Computed values

Crystal; Space group; Functional; Calculated energy gap [eV]
Ag2Ir2Ca3SrN2; No. 53; HSE; 0.00